Crystal  Case  Functional  Remark  Result
gas-phase reaction SiI3N(C(CH3)(NCH3))(CH3) → CH3NC(CH3)NCH2 + SiHI3  -  PBE0-D3(BJ)  not checked against measurements  reaction enthalpy at 298 K 230.7 kJ/mol; reaction entropy at 298 K and 1 bar 190 J/(mol K)
gas-phase reaction SiH3(SMe) → SiH2 + MeSH  -  PBE0-D3(BJ)  not checked against measurements  reaction enthalpy at 298 K 291.4 kJ/mol; reaction entropy at 298 K and 1 bar 150 J/(mol K)
gas-phase reaction Ir(hfac)3 + H2O → Ir(OH)(hfac)2 + Hhfac  hfac: hexafluoroacetylacetonato  r2SCAN-D4//PBE0-D3(BJ)  not checked against measurements  reaction enthalpy at 298 K 183.9 kJ/mol
gas-phase reaction Hf(N(CH3)2)3Cp + Si(NH2)4 → Hf(NHSi(NH2)3)(N(CH3)2)2Cp + HN(CH3)2  second reactant: a molecular model of an amino group; surface modeled: silicon nitride  r2SCAN-D4//ωB97X-D3(BJ)  not checked against measurements; the new group bends back onto the metal, which a surface may not allow  enthalpy of reaction at 298 K -17.8 kJ/mol
gas-phase oxidative addition Cu(hfac) + Si2H6 → Cu(SiH3)2(hfac)  hfac: hexafluoroacetylacetonate  PBE0-D3(BJ)//ωB97X-D3(BJ)  the same calculation in ωB97M-V missed its lab check on transition metals' reaction enthalpies; the bond is only partly broken in the product  enthalpy of reaction at 298 K -88.8 kJ/mol
the gas-phase reaction SiH3(NMe2) + NH3 → SiH2(NH2)(NMe2) + H2  -  r2SCAN-D4//PBE0-D3(BJ)  -  reaction enthalpy at 298 K -56.8 kJ/mol
reaction TiBr4(g) + Si2H6(g) → Ti(SiH3)Br3(g) + SiH3Br(g)  -  PBE0-D3(BJ)//ωB97X-D3(BJ)  not checked against measurements  enthalpy of reaction at 298 K 76.8 kJ/mol
the gas-phase protolysis MoO2Cl2 + HI → MoO2ClI + HCl  -  CCSD(T)//ωB97X-D3(BJ)  the same calculation in ωB97M-V missed its lab check on transition metals' reaction enthalpies  enthalpy of reaction at 298 K -6.7 kJ/mol
gas-phase ligand exchange between Ir(acac)(CO)2 and BCl3 forming IrCl(CO)2 and BCl2OC(CH3)(CHC(CH3)(O))  acac: acetylacetonate  ωB97M-V//ωB97X-D3(BJ)  not checked against measurements  enthalpy of reaction at 298 K -10.1 kJ/mol; free enthalpy of reaction ΔrG at 100 °C and 1 bar -19.5 kJ/mol; free enthalpy of reaction ΔrG at 200 °C and 1 bar -22.0 kJ/mol; free enthalpy of reaction ΔrG at 300 °C and 1 bar -24.4 kJ/mol; free enthalpy of reaction ΔrG at 400 °C and 1 bar -26.9 kJ/mol
gas-phase reaction SnH3(NHMe) → SnH4 + HN=CH2  -  ωB97M-V//PBE0-D3(BJ)  not checked against measurements  reaction enthalpy at 298 K 90.5 kJ/mol; Gibbs free energy of reaction at 298 K and 1 bar 53 kJ/mol; Gibbs free energy of reaction at 500 K and 1 bar 27 kJ/mol; Gibbs free energy of reaction at 700 K and 1 bar 2 kJ/mol
gas-phase reaction EtCpH → EtCp + H  EtCpH: 1-ethylcyclopentadiene  r2SCAN-D4//PBE0-D3(BJ)  not checked against measurements  reaction enthalpy at 298 K 317.5 kJ/mol
the gas-phase reaction BiH2(nPr) → BiH + C3H8  -  ωB97M-V//PBE0-D3(BJ)  not checked against measurements; spin-orbit coupling is treated only roughly  reaction enthalpy at 298 K -25.8 kJ/mol; Gibbs free energy of reaction at 298 K and 1 bar -64 kJ/mol; Gibbs free energy of reaction at 500 K and 1 bar -91 kJ/mol; Gibbs free energy of reaction at 700 K and 1 bar -116 kJ/mol
gas-phase reaction HfCp2Cl2 + SiH(OSiH3)3 → Hf(Si(OSiH3)3)Cp2Cl + HCl  second reactant: a molecular model of a hydride; surface modeled: silica  PW6B95-D3(BJ)//ωB97X-D3(BJ)  not checked against measurements  enthalpy of reaction at 298 K 145.8 kJ/mol
gas-phase reaction CH3CH2OH → CH2OH + CH3  -  ωB97M(2)//PBE0-D3(BJ)  not checked against measurements  reaction enthalpy at 298 K 368.2 kJ/mol
exchange reaction MoO2Br2(g) + BCl3(g) → MoO2BrCl(g) + BBrCl2(g)  -  ωB97M-V//ωB97X-D3(BJ)  not checked against measurements  enthalpy of reaction at 298 K 16.1 kJ/mol; free enthalpy of reaction ΔrG at 100 °C and 1 bar 10.0 kJ/mol; free enthalpy of reaction ΔrG at 200 °C and 1 bar 8.2 kJ/mol; free enthalpy of reaction ΔrG at 300 °C and 1 bar 6.4 kJ/mol; free enthalpy of reaction ΔrG at 400 °C and 1 bar 4.6 kJ/mol
the gas-phase reaction SiCl3(CH2CH2CH3) + Si(OH)(OSiH3)3 → Si(OSiH3)3(OSiCl2(CH2CH2CH3)) + HCl  second reactant: a molecular model of a lone silanol; surface modeled: silica  ωB97M-V//ωB97X-D3(BJ)  not checked against measurements  enthalpy of reaction at 298 K -45.2 kJ/mol; free enthalpy of reaction ΔrG at 100 °C and 1 bar -19.3 kJ/mol; free enthalpy of reaction ΔrG at 200 °C and 1 bar -12.0 kJ/mol; free enthalpy of reaction ΔrG at 300 °C and 1 bar -4.7 kJ/mol; free enthalpy of reaction ΔrG at 400 °C and 1 bar 2.6 kJ/mol